Computed values

DFT-PBEsol run on CaAg6Ge2 (P4/mmm, no. 123) finished: calculated electronic band gap = 0.00 eV